Calculated properties

zinc-blende aluminum arsenide, Ca_Al by r2SCAN with HSE06 band edges + a polaron self-interaction correction (remark: may be too deep; a charge may not be stable; this method missed its lab check) => (0/1-) thermodynamic transition level above the valence band edge 0.63 eV, (0/1-) thermodynamic transition level below the conduction band edge 1.46 eV
single Ga atom on freestanding monolayer 1H-MoS₂ with an O_S substitutional defect in the upper face by r2SCAN+rVV10 (remark: not checked against measurements) => activation energy for passing through the sheet from above, starting from the landing site 5.32 eV, ΔE‡ for upward passage through the sheet, relative to the landing site on the lower face 4.88 eV
hexagonal ZnO (P63mc) with Br substituting for 6.25% of the O atoms (2.6×10²¹ cm⁻³), periodic array of neutral dopants, at the undoped r2SCAN lattice, no spin-orbit coupling by r²SCAN (remark: not checked against measurements) => ΔEV on doping (host-core aligned) 0.012 eV, spectral weight retained by the valence band edge 81 %, Br character of the VBM 0.8 %, conduction-band shift ΔEc relative to the undoped crystal, aligned at the host cores -0.023 eV, unfolded spectral weight of the conduction band minimum 92 %, projection of the CBM state onto Br 1.6 %
bare (100) face of TiN, reaction SiH3(nBu) → SiH2(nBu)* + H* (SiH3(nBu) = butylsilane), 1.16 nm² cell by r2SCAN+rVV10 (remark: not checked against measurements) => ΔE, separated reactants → adsorbed products -0.65 eV
H-containing amorphous SiBCN (8 at.% H, simulated as Si₂₈B₂₄N₅₄C₈H₁₀), one N2 molecule, at one cell's lowest site, centred 3.06 Å from the nearest atom of the undisturbed glass, closest contact N to H 2.64 Å by r2SCAN+rVV10 (remark: not checked against measurements; the glass is a bond-switching model; for the intact gas, which may also react with the glass) => E_sol (vs. free gas, < 0 if bound) -0.38 eV, zero-point vibrational energy (ZPVE) correction to the solution energy 0.02 eV
TiO₂ with a rutile-type crystal structure, (111) film strained 25% of the way to the lattice of RuO2, space group Imma, the ideal rutile cell's axes a ≤ b, single domain at 0 K and fixed strain by GGA-PBEsol (remark: the same calculation in r2SCAN+rVV10 missed its lab check; undoped rutile TiO2 comes out much too soft) => out-of-plane εr between E = −1 and +1 MV/cm 338, induced out-of-plane polarisation at a field of 1 MV/cm 29.83 μC cm⁻², ESD (1 MV/cm, field normal to film) 11.36 J/cm³
reaction Mo(N(CH3)2)4(g) + 4 H2(g) → Mo(s) + 2 N2(g) + 8 CH4(g) by ωB97M-V with measured sublimation enthalpies (remark: this method missed its lab check) => ΔH_rxn(298 K) -7.60 eV
hydroxylated hexagonal La2O3(0001), with 10.0 OH per nm², Zr atom (in C9H17N2Zr; bonded to 2 N and 5 C, and to 2 O of the surface) of the adsorbed product of the step O-H* + ZrCp(NMe2)3 → O-Zr(C5H5)(NMe2)2* + HNMe2, coverage 0.83 per nm² by r2SCAN on r2SCAN+rVV10 geometries (remark: one of several forms of this termination; the surface is metastable, as it has a lower form; the product may have lower forms) => ground-state Bader charge of Zr 2.41 e
boron nitride (F4̄3m, cubic), In_B, neutral, 1e20 defects/cm³, 300 K, relaxation-time approximation by PBEsol (partly with r2SCAN force constants) + T-matrix and Boltzmann transport (remark: the same calculation in r2SCAN missed its lab check; from a small supercell, whose images affect the defect strongly) => cut-off frequency below which phonon modes account for 50% of the lattice heat conduction 12 THz, phonon MFP at 50% thermal conductivity accumulation 85 nm
H_i near the a-Al₂O₃/a-InGaZnO₄ interface, 2.2 Å into the amorphous InGaZnO4 from interface 2, bonded to 1 O at charge +1, bonded to 1 In at charge -1, Fermi level at the VBM of amorphous InGaZnO4, against H2 molecules by r²SCAN (remark: one site in one model; not checked against measurements) => formation energy (q = +1) -2.22 eV, formation energy (q = -1) 2.72 eV
gas-phase dissociative electron attachment e⁻ + Fe(acac)2 → Fe(acac) + acac⁻, acac: acetylacetonato by r2SCAN-D4//ωB97X-D3(BJ) (remark: not checked against measurements; a ground state's spin is unsure) => thermodynamic energy threshold E_thr at 0 K 2.20 eV
copper (Fm3̄m, cubic), unsupported 0.62-nm-thick nanosheet with (111) faces, made, 3 atomic layers, with 9 O atoms/nm² adsorbed in an ordered layer on the top face by r²SCAN (remark: this method missed its lab check on elements' work functions; magnetic here, unlike the bulk, perhaps spuriously) => (Φ_top + Φ_bottom)/2 5.81 eV
a-InGaO (In:Ga = 1:5), O atom (bonded to 1 In and 2 Ga; 3.09 Å from the defect) at interstitial H (charge -1; as a hydroxyl; nearest metals Ga at 2.5 Å, Ga at 2.5 Å, Ga at 2.7 Å, Ga at 3.0 Å and Ga at 3.1 Å) by LAK on r2SCAN geometries (remark: such values missed their lab check; a learned potential made the glass; metals trap two of the electrons, and in HSE06 such forms are almost never as stable as charge +1; includes a lasting rearrangement of the glass) => C_Q (e²qQ/h) of ¹⁷O 4.60 MHz
alpha-quartz silica, Kᵢ, net spin 0 μB at charge +1 and 1 μB at charge 0 by DD-r2SCAN (remark: one charge is never the lowest (negative U); one vibration describes it poorly; from an extrapolated curve; such barriers missed their lab check, and real ones can be far lower) => classical electron-capture energy barrier from the crossing of the configuration-coordinate curves, initial charge +1 0.55 eV, Marcus barrier for electron capture in charge state +1 0.42 eV, Marcus barrier for hole capture in charge state 0 2.03 eV
amorphous phase of In-Ga-Zn-O with 5:1:6 cation stoichiometry, Zn atom (bonded to 4 O; 2.51 Å from the defect) at interstitial H (charge +1; as a hydroxyl; nearest metals Zn at 2.5 Å, In at 2.6 Å, In at 2.7 Å, In at 3.1 Å and Ga at 3.2 Å) by r²SCAN (remark: such values missed their lab check; a learned potential made the glass) => ⁶⁷Zn quadrupole coupling constant (C_Q) 26.6 MHz, quadrupole asymmetry parameter η 0.75
bond scission of adsorbed CH₃CCHC that gives CH₂CCHC* and H* on ruthenium (101̄5) by harmonic transition-state theory on r2SCAN+rVV10//rev-vdW-DF2 (remark: the same calculation in rev-vdW-DF2 missed its lab check on barriers) => 200 °C forward rate constant, log10(k/s⁻¹) 9.3, 300 °C forward rate constant, log10(k/s⁻¹) 9.8, 400 °C forward rate constant, log10(k/s⁻¹) 10.2, log10 of the reverse rate constant in s⁻¹ at 300 °C, per site at unit coverages 7.4